Calculated properties

Crystal, Case, Functional, Energy relative to the unstrained cell [meV/atom], "Uniaxial stress, positive in tension [N/m]"
Mo3S4Te2, "sheet, εxx = +1.6%, other strain components zero, x ∥ shortest lattice vector", PBEsol, 2.614, 1.845